Simulation summary

According to HSE, an In-on-Zn substitution (In(Zn)) in ZnCu2SiSe2Te2 in C2, No. 5 (In doping level: 25%) has a calculated occupied-unoccupied gap of 0.000 eV.
According to GGA-PBEsol, a Co-on-Pd substitution (Co(Pd)) (site 2 of 3) in Pd3RhHf4 in Pm, No. 6 (1/12 substitution) has a DOS within ~0.4 eV of EF of 0.751 states/eV per atom.
At the GGA-PBEsol level, a vanadium-on-Ti substitution in Al16Rh7Ti6 in Fm-3m, No. 225 (1/6 substitution) shows a DOS within ~0.4 eV of EF of 0.485 states/eV per atom.
At the GGA-PBEsol level, neutral interstitial Hf (Hf(i)) in HfPbTl2Se4 in C2/c, No. 15 (32-atom supercell, elemental reference states) shows an E_form of 2.21 eV.